First-principles data

r2SCAN run on K2PdSnSe4 (space group I4/mcm) finished: net magnetic moment μ = 0.00 μB/atom
r2SCAN run on Ba2CaH6 (111) surface (space group Fm-3m) finished: surface energy per unit area = 0.13 J m-2
r2SCAN run on Mn4NiBi4 (space group P4/mcc) finished: volume = 27.6 Å^3/atom
r2SCAN run on Pr2PdHfO7 (space group Imma) finished: ρ_calc = 7.62 g/cc, decomposition energy ΔEd (compound minus competing phases) = 12 meV atom⁻¹
r2SCAN run on In5Os(BO3)6 (space group P321) finished: ρ_calc = 6.00 g/cc, decomposition energy ΔEd (compound minus competing phases) = 45 meV atom⁻¹, cohesive energy Ec = 5.76 eV per atom
r2SCAN+rVV10 run on PtTe3 (0001) surface (space group P-3m1) finished: workfunction = 4.53 eV
r2SCAN run on Zn9Mn9N17 (space group P3m1) finished: shear modulus G = 96 GPa, Young's modulus = 249 GPa
r2SCAN run on CaUO4 (space group R-3m) finished: ρ_calc = 7.44 g/cc, decomposition energy ΔEd (compound minus competing phases) = -121 meV atom⁻¹, cohesive energy Ec = 6.63 eV per atom [experiment: density = 7.45 g/cm³]
PBEsol run on MgZn2-type HfAl2 (21-30) surface finished: workfunction = 4.09 eV
r2SCAN+rVV10 run on PbZn11S12 (space group C2) finished: ρ_calc = 4.55 g/cc, decomposition energy ΔEd (compound minus competing phases) = 25 meV atom⁻¹, cohesive energy Ec = 3.36 eV per atom
PBEsol run on NaCaTa2N4 (space group R-3m) finished: net magnetic moment μ = 0.00 μB/atom
r2SCAN run on V3Mn4Al (space group Pmmm) finished: Wulff shape elongation = 1.05, flatness of the equilibrium crystal habit = 1.01, weighted surface energy of the Wulff shape = 2.10 J m-2, nanoparticle formation energy (size 5 nm) = -0.063 eV per atom, ECS sphericity = 0.95
r2SCAN run on Lu3AlN (210) surface (space group Pm-3m) finished: surface energy per unit area = 1.68 J m-2
r2SCAN+U run on Ca2Co2O5 (space group Pnma) finished: ρ_calc = 4.32 g/cc, decomposition energy ΔEd (compound minus competing phases) = 70 meV atom⁻¹, D(EF) = 0.09 per eV per atom
HSE06 run on Mg2Zr5O12 (space group P-1) finished: calculated bandgap = 5.36 eV
r2SCAN run on Sc3HfZrCN4 (space group I4mm) finished: bulk modulus = 230 GPa
r2SCAN+rVV10 run on wurtzite-derived MgGeN2 finished: ρ_calc = 4.44 g/cc, decomposition energy ΔEd (compound minus competing phases) = -258 meV atom⁻¹, cohesive energy Ec = 4.66 eV per atom [experiment: density = 4.41 g/cm³ (X-ray density, X-ray powder diffraction)]
HSE06 run on CsAlTe2 (space group C2/c) finished: calculated bandgap = 2.78 eV
r2SCAN run on Hf5Ge2N4 (space group P-6m2) finished: net magnetic moment μ = 0.00 μB/atom
HSE06 run on Cu3Ga3Si5P8S4 (space group I-4) finished: formation enthalpy = -0.45 eV per atom
r2SCAN run on Rb3Sc8S12 (space group C2/m) finished: volume = 21.6 Å^3/atom
HSE06 run on Cu2AlBTe4 (space group I-4) finished: formation enthalpy = -0.22 eV per atom
r2SCAN run on Ta48ReSi15 (space group P1) finished: bulk modulus = 219 GPa
HSE06 run on Sn3Ge19Si4 (space group P1) finished: calculated bandgap = 1.15 eV